Computed values

Task: estimate the TPSS result for WPt2Ni (I4/mmm) (on the lattice of TaPt2Ni).
Answer: net magnetic moment μ 0.0 μ_B/atom